r2SCAN meta-GGA run on cubic Nb7C8 [Fm-3m, cubic] finished: E_form = -0.3 eV/atom
DFT (PBE) run on tetragonal BaCuO [I4/mmm, tetragonal] finished: E_form = -1.2 eV/atom
HSE06+D3 run on orthorhombic bismuth indate [Pna21, orthorhombic] finished: E_form = -1.4 eV/atom
HSE06 hybrid DFT run on monoclinic Ba2Cu2Cd2S5 [C2/m, monoclinic] finished: E_form = -1.2 eV/atom
r2SCAN+D4 run on orthorhombic oxygen [Cmcm, orthorhombic], no spin finished: E_form = 1.0 eV/atom
DFT (PBEsol) run on orthorhombic LaAuAl [Pnma, orthorhombic] finished: E_form = -0.7 eV/atom
optB86b-vdW run on hexagonal GST124 [R-3m, rhombohedral] finished: E_form = -0.1 eV/atom; vs experiment: formation enthalpy = -79.14 kJ/mol (layered tetradymite-like, 298 K, silver-saturated, extrapolated from 455-505 K, EMF of galvanic cells)
r2SCAN meta-GGA run on monoclinic Cs13Fe2O5 [P2, monoclinic] finished: E_form = -0.9 eV/atom
r2SCAN meta-GGA run on EuSeO3 [R3c] finished: E_form = -1.9 eV/atom
r2SCAN+rVV10 run on orthorhombic Rb2Be2O3 [Pnma, orthorhombic] finished: E_form = -2.3 eV/atom
r2SCAN+rVV10 run on Li2BaSnS4 [I-42m] finished: E_form = -1.5 eV/atom
r2SCAN meta-GGA run on K2BiRuO6 [R-3] finished: E_form = -1.3 eV/atom